[DFT (r2SCAN)] tetragonal Cu2O2Zn (space group P4_12_12): density = 6.20 g/cm³, energy above competing phases = 59 meV/atom, cohesive energy = 3.89 eV/atom